Simulation summary

CaINSr (P6₃mc, No. 186) was studied in PBEsol, where its E_f equals -1.30 eV per atom.